Calculated properties

[TASK] Zn_Al near the a-Al2O3/a-InGa3Zn2O8 interface, 2.0 Å into the amorphous Al2O3 from interface 2, at a site bonded to 4 O (remark: one site in one model; shallow levels aren't counted): stable charge with the Fermi level at the VBM of amorphous InGa3Zn2O8 = 1 e, stable charge with the Fermi level at the CBM of amorphous InGa3Zn2O8 = -1 e